Task: estimate the RPBE result for Al$_{Co}$ in epsilon-CoSi (remark: not checked against measurements).
Answer: relaxation volume 7.2 Å^3, strain derivative of the formation energy under tensile biaxial strain in the (001) plane -112 meV/% and dE_f/dε (uniaxial stress ∥ [100], tensile ε > 0) -40 meV/%

Q: What does DFT (r2SCAN) give for Zn$_{Ru}$ in Ru (remark: the same calculation in PBEsol missed its lab check)?
A: The relaxation volume is 0.3 Å^3, the strain derivative of the formation energy under tensile biaxial strain in the (001) plane is 20 meV/% and the dE_f/dε (uniaxial stress ∥ [100], tensile ε > 0) is 7 meV/%.

Task: estimate the RPBE result for Si$_{Co}$ in hcp Co in P6$_{3}$/mmc, no. 194 (remark: this method missed its lab check).
Answer: relaxation volume -0.8 Å^3, strain derivative of the formation energy under tensile biaxial strain in the (001) plane 15 meV/% and dE_f/dε (uniaxial stress ∥ [100], tensile ε > 0) 4 meV/%

Q: What does DFT (PBEsol) give for N on C's site next to a vacancy of C in 4H-SiC in P63mc (in the lowest form on its migration path) (remark: a rival form or path lies close; the pair may not be bound; not checked against measurements)?
A: The ΔV$_{rel}$ (q = +2, E$_{F}$ = E$_{V}$) is -3.6 Å^3 and the relaxation volume in charge state +2 with the Fermi level at the conduction band minimum is -3.3 Å^3.

Task: estimate the DFT (PBEsol) result for Fe$_{Mo}$ in α-MoSi$_{2}$ (remark: not checked against measurements).
Answer: relaxation volume -4.1 Å^3, site-projected magnetic moment at the solute, μ$_{solute}$ 1.3 Bohr magnetons, defect-induced magnetic moment change ΔM 1.6 Bohr magnetons, strain derivative of the formation energy under tensile biaxial strain in the (001) plane 68 meV/% and dE_f/dε (uniaxial stress ∥ [100], tensile ε > 0) 25 meV/%

Task: estimate the DFT (r2SCAN) result for the Ti vacancy at the energy maximum along the 1/2[1-10] slip on (110) in TiN in Fm-3m, no. 225.
Answer: V$_{rel}$ (far from the fault) -3.2 Å^3

Q: What does hybrid DFT (HSE06) give for interstitial Ga in InGaZnO4 in P2/m (with its cations ordered, in its lowest form at each charge) (remark: the same atoms are lower as another defect; not checked against measurements)?
A: The ΔV$_{rel}$ (q = +3, E$_{F}$ = E$_{V}$) is 24.0 Å^3, the relaxation volume in charge state +3 with the Fermi level at the conduction band minimum is 35.0 Å^3, the formation energy shift per percent of tensile biaxial (001) strain, q = +3, at E$_{F}$ = E$_{V}$ is 278 meV/% and the slope of defect formation energy vs. tensile strain, uniaxial stress along [100], charge +3, Fermi level at the valence band edge is 47 meV/%.

Task: estimate the DFT (r2SCAN) result for C bound to the Pt vacancy in PtAl$_{2}$ in Fm-3m, no. 225 (C in 8-fold Al coordination) (remark: rough, from a coarse k-mesh).
Answer: relaxation volume -14.8 Å^3

Task: estimate the DD-r²SCAN result for As$_{i}$ in GaAs (lowest-energy structure taken separately for each charge).
Answer: ΔV$_{rel}$ (q = -1, E$_{F}$ = E$_{V}$) 28.4 Å^3, relaxation volume in charge state -1 with the Fermi level at the conduction band minimum 10.2 Å^3, biaxial strain coefficient of the defect formation energy ((001) plane, tensile positive), lowest value over all orientations, charge state -1, Fermi energy at the valence-band edge -228 meV/%, maximum dE_f/dε over defect orientations for biaxial tensile strain in the (001) plane, q = -1, E$_{F}$ at the VBM -65 meV/%, strain derivative of the defect formation energy for uniaxial stress along [110] (tensile strain positive), charge state -1, E$_{F}$ at the VBM, minimum over defect orientations -112 meV/% and max ∂E$_{form}$/∂ε for [110] uniaxial stress, tension positive, maximum taken over orientations, charge state q = -1, ε$_{F}$ = VBM -32 meV/%

Q: What does hybrid DFT (HSE06) give for Sn$_{i}$ in β-Si$_{3}$N$_{4}$ (at the energy minimum of the migration path) (remark: not checked against measurements)?
A: The ΔV$_{rel}$ (q = +2, E$_{F}$ = E$_{V}$) is 7.2 Å^3 and the relaxation volume in charge state +2 with the Fermi level at the conduction band minimum is 11.6 Å^3.

Q: What does DFT (r2SCAN) give for Na$_{Al}$ in AlN (lowest-energy structure taken separately for each charge) (remark: not checked against measurements)?
A: The defect relaxation volume for q = 0 is 9.5 Å^3, the slope of the defect formation energy versus biaxial strain in the (001) plane (tensile positive) for charge state 0 is -184 meV/%, the lowest slope of formation energy vs. tensile strain among defect orientations, uniaxial stress along [100], charge 0 is -66 meV/% and the strain derivative of the defect formation energy for uniaxial stress along [100] (tensile strain positive), charge state 0, maximum over defect orientations is -65 meV/%.

Task: estimate the DFT (PBEsol) result for Ag on Cu's site in Cu in Fm-3m (remark: this method missed its lab check).
Answer: relaxation volume 5.8 Å^3, strain derivative of the formation energy under tensile biaxial strain in the (111) plane -78 meV/% and dE_f/dε (uniaxial stress ∥ [100], tensile ε > 0) -11 meV/%